## reaction W((CH3)3CN)2(N(CH3)2)2(g) → W(s) + 2 CH3C(CH2)CH3(g) + 2 CH3NCH2(g) + 2 H2(g) + N2(g)
r2SCAN+rVV10//rev-vdW-DF2 results
remark: this method missed its lab check, putting depositions too far uphill
electronic reaction energy: 4.77 eV
reaction free energy with each gas at 1 bar (200 °C): -0.27 eV
reaction free energy with each gas at 1 bar (300 °C): -1.16 eV
reaction free energy with each gas at 1 bar (400 °C): -2.05 eV

## reaction Ru(acac)3(g) + 5 O3(g) → Ru(s) + 6 CO2(g) + 9 CO(g) + 21/2 H2(g), acac: acetylacetonate
RPBE//rev-vdW-DF2 results
remark: this method missed its lab check, putting depositions too far uphill
electronic reaction energy: -26.20 eV
reaction free energy with each gas at 1 bar (200 °C): -41.51 eV
reaction free energy with each gas at 1 bar (300 °C): -44.19 eV
reaction free energy with each gas at 1 bar (400 °C): -46.88 eV